Crystal; Symmetry; Case; Method; Lattice thermal conductivity in its best direction at 300 K by the Boltzmann equation in HSE06 [W/(m K)]; Mean lattice thermal conductivity with one isotope of each element at 300 K by the Boltzmann equation in HSE06 [W/(m K)]; Share of the heat-carrying phonons' scattering that is by four-phonon collisions at 300 K by the Boltzmann equation in HSE06 [%]; Free path beyond which half of the heat is carried at 300 K by the Boltzmann equation in HSE06 [nm]; Lattice thermal conductivity along a at 300 K by the Boltzmann equation in HSE06 [W/(m K)]; Lattice thermal conductivity along b at 300 K by the Boltzmann equation in HSE06 [W/(m K)]
CuIn2AsTe2; I-4m2; temperature: 300; HSE06; 9.10; 8.13; 16.2; 104.6; 9.10; 9.10
CaAl9HfO15(BO3); P6_3/m, No. 176; temperature: 300; HSE06; 7.45; 5.62; 3.7; 26.7; 4.57; 4.57